First-principles data

compound	system	method	remark	result
MoF6 adsorbed on bare bixbyite-structured In2O3(111)	coverage 0.56 per nm², reacted: split into MoOF5 (with O from the surface, on In) and F (on In), 1 Mo-F bond opened	HSE06-D3//r²SCAN+rVV10	not checked against measurements; other products may be lower	reactive chemisorption energy, gas-phase reference (negative = exothermic) -4.07 eV
amorphous mixed oxide of indium, gallium and zinc in the atomic proportions 2:1:3	O atom (neighbours In at 2.16 Å (which has 6 O), In at 2.17 Å (6 O), In at 2.19 Å (5 O), In at 2.20 Å (5 O); 2.98 Å from the defect) at an O vacancy (charge +2; the missing O was bonded to 2 In and 2 Zn; nearest metals In at 2.3 Å, In at 2.6 Å, Zn at 2.7 Å, Zn at 3.0 Å and Zn at 3.1 Å)	DFT-r2SCAN	such values missed their lab check; a learned potential made the glass; the sign means little, as η is near 1	¹⁷O QCC (C_Q) 1.83 MHz; electric field gradient asymmetry parameter 0.96
LiF(100)	ligand transfer F* + B(NMe2)3 → NMe2* + BF(NMe2)2, which hands NMe2 to a top Li atom (originally bonded to 5 F), 1.18 nm² cell	r²SCAN+rVV10	not checked against measurements	adsorption energy before reaction (negative if bound) -0.55 eV; E_rxn for the most stable form of the surface found, isolated reactants to isolated products 2.28 eV
reaction AlH3(N(CH3)3)* → AlH3* + N(CH3)3* on Al-terminated Al3Ta(110) precovered with 17.9 Ta per nm²	cell cross-section 1.4 nm^2	rev-vdW-DF2	further bonds break past the saddle	d(Al–N) at the transition state for the bond being cleaved 3.04 angstrom; modulus of the imaginary harmonic frequency of the transition structure on a rigid slab 56 cm-1; net adsorbate charge at the transition state from Bader analysis -0.77 e; zero-point energy correction to the forward activation energy -0.10 eV
elementary reaction Al(CH3)3Br(ads) + ZrBr3(ads) → Al(CH3)2Br(ads) + Zr(CH3)Br3(ads) on the Al-terminated (110) surface of ZrAl3 (D0_23)	-	r²SCAN+rVV10//rev-vdW-DF2	this method puts whole depositions too far uphill	energy of reaction with all species adsorbed separately -1.34 eV
amorphous Al2O3 on an amorphous InGaZnO4 substrate	Zn atom (bonded to 4 O at 1.97 to 2.03 Å; 1.9 Å from the defect's centre; 4.1 Å into the amorphous InGaZnO4 from the interface) at an O vacancy (charge +2; 3.9 Å into the amorphous InGaZnO4 from the interface) in a stack	HSE06 ΔSCF	atoms' shifts narrowly missed their lab check; one small model of the interface; includes a wider rearrangement of the stack; an unsure alignment	Zn 2p chemical shift from the average binding energy in the bulk-like region of the amorphous InGaZnO4 in the absence of the defect 0.58 eV
3C-silicon carbide	C–N complex (C_Si–N_C), 3C polytype, charge 0, spin 1/2, about C3v symmetry, nucleus: C with 1 C at 1.56 Å and 3 Si at 1.91 to 1.94 Å, 1.56 Å from the atom with the most spin, mean of 3 alike	r²SCAN on HSE06 geometries	-	Voronoi spin population of the atom 0.004 electrons
hydroxylated m-HfO2(001) at a bridging OH coverage of 7.6 nm⁻²	surface Hf atom (bonded to 6 O and H; 1.1 Å below the adsorbate-free surface's top heavy atom) beside reacted B2H6 (rearranged), areal coverage of 0.95 per square nanometer	HSE06 ΔSCF on r²SCAN+rVV10 geometries	its lab check passed, but had no case like this; its calibration, in a metal, may not carry over; other products may be lower; less sure for a transition metal in a compound	Hf 4f7/2 core-level binding energy (CLBE, from the surface's pre-adsorption vacuum level, aligned to one measured peak) 21.68 eV
the reaction Ta(CH3)3Cl2* → Ta(CH2)(CH3)2Cl2* + H* on Si-terminated TaSi2(10-12) precovered with 11.8 Si per nm²	1.53 nm² cell	harmonic transition-state theory on rev-vdW-DF2	this method missed its lab check on clean surfaces' barriers; the surface itself rearranges; only an estimate, as no saddle converged; may be too fast, as any rise to the separated fragments isn't counted	log10 k_f(200 °C) in s⁻¹ -1.4; log10 k_f(300 °C) in s⁻¹ 0.8; log10 k_f(400 °C) in s⁻¹ 2.4; log10 of the reaction probability per incident gas molecule at 300 °C -10.9
bare wurtzite ZnO(10-10)	ordered monolayer of the thiol C12H23F3S (R-SH → RS* + H*, R = 12,12,12-trifluorododecyl, H* on a surface anion), 3.98 molecules/nm², 2 per cell	optB88-vdW on rev-vdW-DF2 geometries	not checked against measurements	monolayer formation energy per molecule from the uncoated substrate and the vapor (negative values favorable) -3.28 eV
germanium	Al–N complex (Al_Ge–N_Ge), at the measured lattice, charge -2, Cs symmetry, local vibrational mode: the 4th highest of 5, an asymmetric Ge-Al-Ge stretch	DFT-r2SCAN	the cell may be too small	harmonic vibrational frequency 319 cm-1
NH3-assisted Si-N hydrolysis step in aqueous etching of SiCN (modeled by the Si(CH3)(NH2)2-NHSiH3 cluster)	microsolvated by 3 extra waters, 1 mol/L etchant, associative route, not the most favorable path found	LC-ωPBE-D3(BJ)/SMD//B3LYP-D4	this method missed its lab check; ωB97M-V's Si-N barriers are far below those from measured etch rates	Gibbs free energy barrier at 25 °C (largest rise from the reactants or any preceding minimum) 80.6 kJ/mol